monoclinic Ni2VPO7 in Cm, Au dopant on a Ni site, sublattice concentration 1/6 / HSE06 / unit-cell parameter a: 6.425 angstrom / length of lattice vector b: 8.459 angstrom / cell length c: 4.740 angstrom / mean distance between the dopant and its 6 nearest neighbours: 2.391 angstrom / volume change per atom: 2.859 %
CuAl2-type Ta2Ni, As dopant on a Ni site, sublattice concentration 1/8 / MS0 / near-Fermi-level density of states (DOS, window half-width ≈ 0.4 eV): 0.824 states/eV per atom
(010) orthorhombic TiRuSi surface in Pnma, 3.9 Å thick layer / mTASK / near-Fermi-level density of states (DOS, window half-width ≈ 0.2 eV): 0.575 states/eV per atom
Zn4SSeTe2 in Amm2 / PBEsol / ρ_calc: 5.375 g/cm3 / average nearest-neighbour interatomic distance: 2.447 angstrom / unit-cell parameter a: 4.101 angstrom / length of lattice vector b: 8.203 angstrom / cell length c: 11.53 angstrom / average bond length from Zn to its 4 closest atoms: 2.510 angstrom
triclinic La2Si2O7 in P1, Se dopant on an O site (site 1 of 14), sublattice concentration 1/28 / HSE06 / unit-cell parameter a: 6.752 angstrom / length of lattice vector b: 7.114 angstrom / cell length c: 7.128 angstrom / mean dopant–nearest-neighbour distance: 2.178 angstrom / volume change per atom: 3.280 %
orthorhombic SrCO3 in Ama2 / PBEsol / formation enthalpy: -2.31 eV/atom [expt.: SrCO3 (Pnma): formation enthalpy = -1220.1 kJ/mol (298 K)]
(110) orthorhombic Y3AlN surface in Cmcm, 6.8 Å thick layer / r2SCAN / near-Fermi-level density of states (DOS, window half-width ≈ 0.4 eV): 0.714 states/eV per atom
orthorhombic CsNa2H3 in Immm, Ca dopant on a Na site, sublattice concentration 1/18 / PBEsol / substitution energy E_sub: 0.36 eV
monoclinic Bi8Se3 in C2/m, P dopant on a Se site (6-fold site), sublattice concentration 1/9 / r²SCAN+D3(BJ) / calculated E_LUMO − E_HOMO: 0.000 eV
cubic Y2RuNi in Fm-3m / mBEEF / near-Fermi-level density of states (DOS, window half-width ≈ 0.4 eV): 0.534 states/eV per atom
monoclinic NiWO4 in P2/c, Al dopant on a Ni site, sublattice concentration 1/4 / r2SCAN (remark: not the ground state) / total spin magnetic moment of the cell: 5 Bohr magnetons / highest spin moment of any atom: 1.565 Bohr magnetons
tetragonal LaRhNiP2 in P4/nmm / r²SCAN+rVV10 / cell volume per atom: 15.9 Å³/atom
Hf3N in R-3c, (11-20) surface, 11.0 Å film / HSE12s / calculated E_g: 0.00 eV
W2V2S5Te3 in P3m1, Sb substituting for W (next to 6 Te), 1 in 6 / r²SCAN+D3(BJ) / unit-cell parameter a: 3.309 angstrom / cell length c: 26.25 angstrom / mean distance between the dopant and its 6 nearest neighbours: 2.935 angstrom / volume change per atom: 1.722 %
TiNbMo6 in Amm2, neutral Ti-on-Nb antisite, 32-atom cell, from the pure elements / r²SCAN+SOC (remark: doubtful: it includes the strain energy of another functional's geometry) / formation enthalpy: -0.02 eV
orthorhombic Sc2ZnN in Cmcm / r2SCAN / formation enthalpy: -1.26 eV/atom
Nb2TiSe6, P substituting for Se (next to 1 Nb and 2 Ti) in a sheet, 1 in 18 / vdW-DF-C09 (remark: doubtful: it includes the strain energy of another functional's geometry) / substitution energy E_sub: 1.24 eV
(010) monoclinic Au6Ag2In surface in C2/m, 6.3 Å thick layer / r2SCAN / workfunction: 4.71 eV
(11-20) trigonal BaSrPd2P2 surface in P-3m1, 4.1 Å thick layer / WC / near-Fermi-level density of states (DOS, window half-width ≈ 0.2 eV): 0.359 states/eV per atom
NbAu2 in P6/mmm, (10-10) surface, 4.0 Å film / HSEsol+SOC / calculated E_g: 0.00 eV
rhombohedral LaNiCuGa in R3m / PET-OMat-S (machine-learned potential) / Voigt–Reuss–Hill shear modulus: 25.88 GPa / VRH-averaged elastic modulus E: 69.72 GPa / single-crystal elastic constant C11: 136.2 GPa / single-crystal elastic constant C12: 62.77 GPa / single-crystal elastic constant C13: 52.67 GPa / single-crystal elastic constant C33: 91.31 GPa
La2AgCu3As4 in C222 / HSEsol / near-Fermi-level density of states (DOS, window half-width ≈ 0.4 eV): 0.134 states/eV per atom
(010) orthorhombic Tl4InI5 surface in Immm, 3.4 Å thick layer / HSE06 / average nearest-neighbour interatomic distance: 3.542 angstrom / film thickness (nucleus to nucleus): 0.000 angstrom / separation of the closest pair of atoms: 3.518 angstrom
(11-20) trigonal Ta2CN surface in P3m1, 9.7 Å thick layer / r2SCAN / near-Fermi-level density of states (DOS, window half-width ≈ 0.2 eV): 0.408 states/eV per atom
triclinic Sn6Ge14As in P1, far configuration / vdW-DF-cx / near-Fermi-level density of states (DOS, window half-width ≈ 0.4 eV): 0.224 states/eV per atom
(111) cubic PdIn2 surface in Fm-3m, 7.3 Å thick layer / r²SCAN+D3(BJ) / specific surface energy: 1.04 J/m^2
orthorhombic Si4C3Ge in Pmc21, neutral Ge on the Si site (next to 2 C), 32-atom cell, chemical potentials of the pure elements / LDA (remark: doubtful: it includes the strain energy of another functional's geometry) / formation enthalpy: 0.52 eV
(100) YFeO3 orthoferrite surface, 8.3 Å thick layer / MACE-MPA-0 (machine-learned potential) / specific surface energy: 1.14 J/m^2
Ca6Pd2Ge in P31m / PBEsol / unit-cell parameter a: 7.755 angstrom / cell length c: 4.614 angstrom
monoclinic Y4SiGeTe2 in P2/m / PBEsol / near-Fermi-level density of states (DOS, window half-width ≈ 0.4 eV): 0.253 states/eV per atom
tetragonal MgPd5Zn2 in I4/mmm / PBEsol / cell volume per atom: 14.3 Å³/atom
orthorhombic CsRbSr2Cl6 in Cmmm / PET-OMat-S+D3(BJ) (machine-learned potential) / Voigt–Reuss–Hill shear modulus: 9.42 GPa / VRH-averaged elastic modulus E: 24.70 GPa / highest zone-center phonon frequency of the computed cell: 237.0 1/cm / Poisson's ratio (Voigt–Reuss–Hill average): 0.311 / polycrystalline longitudinal sound velocity: 3.428 km/s / transverse wave speed c_T in a polycrystalline solid: 1.794 km/s